Calculated properties

[PBEsol] PtNi3Ge2Si2 (space group Pm): minimum first-shell distance around Ge = 2.369 Å, largest Ge–ligand distance in the first coordination shell = 2.778 Å
[r2SCAN] Ge5Se4Te (space group C2/m): minimum first-shell distance around Ge = 2.689 Å
[PBE] Ni4GeSi3 (space group Pm, No. 6): minimum first-shell distance around Ge = 2.354 Å, largest Ge–ligand distance in the first coordination shell = 2.745 Å
[PBEsol] GeSi2 (space group C2/m, No. 12): minimum first-shell distance around Ge = 2.401 Å, largest Ge–ligand distance in the first coordination shell = 2.460 Å
[PBEsol] Si8C7Ge (space group Pm): minimum first-shell distance around Ge = 2.189 Å, largest Ge–ligand distance in the first coordination shell = 2.239 Å
[PBEsol] Si2GeSn (space group Cm, No. 8): minimum first-shell distance around Ge = 2.393 Å, largest Ge–ligand distance in the first coordination shell = 2.649 Å
[PBE] GeSi2O6 (space group C222, No. 21), +1% uniaxial strain along [001] (remark: doubtful): minimum first-shell distance around Ge = 1.760 Å, largest Ge–ligand distance in the first coordination shell = 1.760 Å
[PBE] GeO2 (space group C2/c, No. 15): minimum first-shell distance around Ge = 1.735 Å, largest Ge–ligand distance in the first coordination shell = 1.770 Å
[PBEsol] Ni2Pt2SiGe3 (space group Pm, No. 6): minimum first-shell distance around Ge = 2.315 Å, largest Ge–ligand distance in the first coordination shell = 2.779 Å
[PBE+D3(BJ)] Sn2GeSe6 (space group C2/m, No. 12): minimum first-shell distance around Ge = 2.590 Å, largest Ge–ligand distance in the first coordination shell = 2.622 Å
[PBE] PbSnGe2Si16 (space group Pm, No. 6): minimum first-shell distance around Ge = 2.422 Å, largest Ge–ligand distance in the first coordination shell = 2.432 Å
[r2SCAN] HfY2GeO7 (space group Cm, No. 8): minimum first-shell distance around Ge = 1.727 Å, largest Ge–ligand distance in the first coordination shell = 1.937 Å
[PBEsol] Ge5Si7 (space group Cm): minimum first-shell distance around Ge = 2.395 Å, largest Ge–ligand distance in the first coordination shell = 2.461 Å
[PBE] SnSi3C2Ge2 (space group Cm): minimum first-shell distance around Ge = 2.496 Å, largest Ge–ligand distance in the first coordination shell = 3.057 Å
[rev-vdW-DF2] Ge4S2SeTe (space group Pm, No. 6): minimum first-shell distance around Ge = 2.435 Å, largest Ge–ligand distance in the first coordination shell = 2.806 Å
[PBE] Ni6Pt2GeSi7 (space group Pm, No. 6): minimum first-shell distance around Ge = 2.396 Å, largest Ge–ligand distance in the first coordination shell = 2.845 Å
[LDA] Ni2PdPtGe4 (space group Pm, No. 6): minimum first-shell distance around Ge = 2.305 Å, largest Ge–ligand distance in the first coordination shell = 2.775 Å
[PBEsol] GeSi5 (space group C2/m, No. 12): minimum first-shell distance around Ge = 2.383 Å, largest Ge–ligand distance in the first coordination shell = 2.411 Å
[PBE] Ge2SiN4 (space group P2_1/m, No. 11): minimum first-shell distance around Ge = 1.848 Å, largest Ge–ligand distance in the first coordination shell = 1.878 Å
[r2SCAN] GeSi3O8 (space group C2, No. 5): minimum first-shell distance around Ge = 1.738 Å, largest Ge–ligand distance in the first coordination shell = 1.739 Å
[PBEsol] Ni5Ge3 (space group C2/c, No. 15): minimum first-shell distance around Ge = 2.333 Å, largest Ge–ligand distance in the first coordination shell = 2.700 Å
[PBE] Sn2Si6C7Ge (space group P3m1, No. 156), +0.8% biaxial strain in the (0001) plane (remark: doubtful): minimum first-shell distance around Ge = 2.304 Å
[PBEsol] Sn2Ge2S4TeSe3, sheet, -1.6% biaxial strain in its plane (remark: doubtful: the k-mesh, or the interpolation on it, may be too coarse): minimum first-shell distance around Ge = 2.455 Å
[PBE] Ge2Si5C5 (space group Cm, No. 8): minimum first-shell distance around Ge = 2.033 Å, largest Ge–ligand distance in the first coordination shell = 2.313 Å
[LDA] AlGeSiO6 (space group P2, No. 3): minimum first-shell distance around Ge = 1.724 Å, largest Ge–ligand distance in the first coordination shell = 1.747 Å
[PBE] ZrTiGe4O12 (space group C2), +3.6% shear strain between [001] and [010] (remark: doubtful): minimum first-shell distance around Ge = 1.760 Å
[PBEsol] GeTeO4 (space group Cmmm, No. 65), at 20 GPa (remark: doubtful): minimum first-shell distance around Ge = 1.837 Å
[PBEsol] Sc2GeSiO7 (space group Cm): minimum first-shell distance around Ge = 1.746 Å, largest Ge–ligand distance in the first coordination shell = 1.756 Å
[PBE] CdGeN2 (space group P3m1, No. 156), +3% biaxial strain in the (0001) plane, other dimensions held (remark: doubtful): minimum first-shell distance around Ge = 1.803 Å, largest Ge–ligand distance in the first coordination shell = 1.803 Å
[PBEsol] ReNbGe2Si2 (space group Cm, No. 8): minimum first-shell distance around Ge = 2.648 Å, largest Ge–ligand distance in the first coordination shell = 2.715 Å
[PBEsol] SnSi7C5Ge3 (space group Pm): minimum first-shell distance around Ge = 2.273 Å, largest Ge–ligand distance in the first coordination shell = 2.618 Å
[r2SCAN] Zr4GeSb7 (space group Pm, No. 6): minimum first-shell distance around Ge = 2.794 Å, largest Ge–ligand distance in the first coordination shell = 3.080 Å